{"formula": "ZrHfO4", "sg": "Pc", "case": "pair made of a Sr dopant on a Hf site and a Mg dopant on a Hf site, ordered alloy, lowest-energy configuration for each charge state", "xc": "DD-r2SCAN", "remark": "not checked against measurements", "defect relaxation volume for q = 0 [Å³]": 11.8, "slope of the defect formation energy versus biaxial strain in the (001) plane (tensile positive) for charge state 0 [meV/%]": -71, "strain coefficient of the formation energy for uniaxial stress along [100], tension positive, charge state q = 0 [meV/%]": -8}
{"formula": "4H-SiC", "case": "pair made of the F interstitial and the Si vacancy, charge-state-specific ground-state geometry", "xc": "r2SCAN", "remark": "the spin is unsure; not checked against measurements", "defect relaxation volume for q = 0 [Å³]": 7.2, "slope of the defect formation energy versus biaxial strain in the (001) plane (tensile positive) for charge state 0 [meV/%]": -153, "strain coefficient of the formation energy for uniaxial stress along [100], tension positive, charge state q = 0 [meV/%]": -61}
{"formula": "monoclinic HfO2", "sg": "P2_1/c", "case": "pair made of the O vacancy and a Ca dopant on a Hf site, charge-state-specific ground-state geometry", "xc": "HSE06", "remark": "not checked against measurements", "relaxation volume at charge -2, Fermi level at the top of the valence band [Å³]": 6.1, "Ω_rel for q = -2 with EF at the conduction-band minimum [Å³]": 6.0, "sensitivity of the defect formation energy to biaxial tensile strain in the (001) plane, charge state -2, electron chemical potential at the VBM [meV/%]": -183, "formation energy change per unit tensile strain under [100] uniaxial stress, q = -2, EF at the valence band maximum [meV/%]": -108}
{"formula": "α-quartz SiO2", "case": "pair made of a Ge dopant on a Si site and a F dopant on an O site, charge-state-specific ground-state geometry", "xc": "HSE06", "remark": "not checked against measurements", "relaxation volume at charge -1, Fermi level at the top of the valence band [Å³]": 4.2, "Ω_rel for q = -1 with EF at the conduction-band minimum [Å³]": -12.6, "sensitivity of the defect formation energy to biaxial tensile strain in the (001) plane, charge state -1, electron chemical potential at the VBM [meV/%]": -18, "lowest slope of formation energy vs. tensile strain among defect orientations, uniaxial stress along [100], charge -1, Fermi level at the valence band maximum [meV/%]": -22, "upper limit over orientations of the formation energy vs. tensile strain slope, uniaxial stress along [100], charge -1, Fermi energy at the valence band edge [meV/%]": 7}
{"formula": "monoclinic ZrO2", "sg": "P2_1/c", "case": "pair made of the O vacancy and a Ti dopant on a Zr site, charge-state-specific ground-state geometry", "xc": "HSE06", "remark": "not checked against measurements", "defect relaxation volume for q = 0 [Å³]": -4.1}
{"formula": "corundum (Al2O3)", "case": "pair made of a Cl dopant on an O site and a Ca dopant on an Al site, charge-state-specific ground-state geometry", "xc": "DD-r2SCAN", "remark": "not checked against measurements", "relaxation volume at charge +2, Fermi level at the top of the valence band [Å³]": 24.1, "Ω_rel for q = +2 with EF at the conduction-band minimum [Å³]": 40.2}
{"formula": "zincblende GaAs", "sg": "F-43m", "case": "Bi dopant on a Ga site, charge-state-specific ground-state geometry", "xc": "HSE06", "relaxation volume at charge +2, Fermi level at the top of the valence band [Å³]": 20.8, "Ω_rel for q = +2 with EF at the conduction-band minimum [Å³]": 58.3, "sensitivity of the defect formation energy to biaxial tensile strain in the (001) plane, charge state +2, electron chemical potential at the VBM [meV/%]": -108, "formation energy change per unit tensile strain under [110] uniaxial stress, q = +2, EF at the valence band maximum [meV/%]": -53}
{"formula": "wurtzite AlN", "sg": "P63mc", "case": "Zn on Al's site next to Zn on Al's site, in its lowest form at each charge", "xc": "DD-r2SCAN", "remark": "not checked against measurements", "relaxation volume at charge -1, Fermi level at the top of the valence band [Å³]": 7.7, "Ω_rel for q = -1 with EF at the conduction-band minimum [Å³]": 0.7, "sensitivity of the defect formation energy to biaxial tensile strain in the (001) plane, charge state -1, electron chemical potential at the VBM [meV/%]": -298, "lowest slope of formation energy vs. tensile strain among defect orientations, uniaxial stress along [100], charge -1, Fermi level at the valence band maximum [meV/%]": -110, "upper limit over orientations of the formation energy vs. tensile strain slope, uniaxial stress along [100], charge -1, Fermi energy at the valence band edge [meV/%]": -104}
{"formula": "zincblende AlAs", "case": "Ni dopant on an Al site, charge-state-specific ground-state geometry", "xc": "DD-r2SCAN", "remark": "not checked against measurements", "relaxation volume at charge -2, Fermi level at the top of the valence band [Å³]": -2.0, "Ω_rel for q = -2 with EF at the conduction-band minimum [Å³]": 3.9, "sensitivity of the defect formation energy to biaxial tensile strain in the (001) plane, charge state -2, electron chemical potential at the VBM [meV/%]": 10, "lowest slope of formation energy vs. tensile strain among defect orientations, uniaxial stress along [110], charge -2, Fermi level at the valence band maximum [meV/%]": -3, "upper limit over orientations of the formation energy vs. tensile strain slope, uniaxial stress along [110], charge -2, Fermi energy at the valence band edge [meV/%]": 13}
{"formula": "C-type Sc2O3", "case": "pair made of a Zr dopant on a Sc site and a Zr dopant on a Sc site, charge-state-specific ground-state geometry", "xc": "HSE06", "remark": "not checked against measurements", "defect relaxation volume for q = 0 [Å³]": 5.8, "minimum dE_f/dε over defect orientations for biaxial tensile strain in the (001) plane, charge state 0 [meV/%]": -83, "(dE_f/dε_∥)_max over orientations, (001) biaxial strain, tension positive, q = 0 [meV/%]": -66, "dE_f/dε for uniaxial stress ∥ [110] (ε > 0 in tension, q = 0, min. over orientations) [meV/%]": -51, "strain derivative of the defect formation energy for uniaxial stress along [110] (tensile strain positive), charge state 0, maximum over defect orientations [meV/%]": -13}
{"formula": "bixbyite Y2O3", "case": "pair made of the O vacancy and an Al dopant on an Y site, charge-state-specific ground-state geometry", "xc": "DD-r2SCAN", "remark": "not checked against measurements", "relaxation volume at charge +2, Fermi level at the top of the valence band [Å³]": -12.4, "Ω_rel for q = +2 with EF at the conduction-band minimum [Å³]": -3.1, "lower bound over defect orientations of the formation energy change per unit tensile biaxial strain in the (001) plane, charge +2, Fermi level at VBM [meV/%]": 116, "(dE_f/dε_∥)_max over orientations, (001) biaxial strain, tension positive, q = +2, EF = E_VBM [meV/%]": 127, "lowest slope of formation energy vs. tensile strain among defect orientations, uniaxial stress along [110], charge +2, Fermi level at the valence band maximum [meV/%]": 6, "upper limit over orientations of the formation energy vs. tensile strain slope, uniaxial stress along [110], charge +2, Fermi energy at the valence band edge [meV/%]": 97}
{"formula": "β-Ga2O3", "sg": "C2/m", "case": "pair made of a Hf dopant on a Ga site and a C dopant on an O site, charge-state-specific ground-state geometry", "xc": "DD-r2SCAN", "remark": "not checked against measurements", "relaxation volume at charge -1, Fermi level at the top of the valence band [Å³]": 17.4, "Ω_rel for q = -1 with EF at the conduction-band minimum [Å³]": 10.2, "sensitivity of the defect formation energy to biaxial tensile strain in the (001) plane, charge state -1, electron chemical potential at the VBM [meV/%]": -326, "formation energy change per unit tensile strain under [100] uniaxial stress, q = -1, EF at the valence band maximum [meV/%]": -82}
{"formula": "rhombohedral perovskite AlLaO3", "case": "pair made of a N dopant on an O site and a Hf dopant on an Al site, charge-state-specific ground-state geometry", "xc": "r2SCAN", "remark": "rough, as the host's stress is far from linear; not checked against measurements", "defect relaxation volume for q = 0 [Å³]": 17.9, "slope of the defect formation energy versus biaxial strain in the (001) plane (tensile positive) for charge state 0 [meV/%]": -362, "dE_f/dε for uniaxial stress ∥ [100] (ε > 0 in tension, q = 0, min. over orientations) [meV/%]": -116, "strain derivative of the defect formation energy for uniaxial stress along [100] (tensile strain positive), charge state 0, maximum over defect orientations [meV/%]": -15}
{"formula": "hexagonal GaN", "case": "pair made of a S dopant on a N site and a Mn dopant on a Ga site, charge-state-specific ground-state geometry", "xc": "DD-r2SCAN", "remark": "the pair may not be bound; not checked against measurements", "relaxation volume at charge +2, Fermi level at the top of the valence band [Å³]": 12.0, "Ω_rel for q = +2 with EF at the conduction-band minimum [Å³]": 24.0, "sensitivity of the defect formation energy to biaxial tensile strain in the (001) plane, charge state +2, electron chemical potential at the VBM [meV/%]": -365, "lowest slope of formation energy vs. tensile strain among defect orientations, uniaxial stress along [100], charge +2, Fermi level at the valence band maximum [meV/%]": -147, "upper limit over orientations of the formation energy vs. tensile strain slope, uniaxial stress along [100], charge +2, Fermi energy at the valence band edge [meV/%]": -75}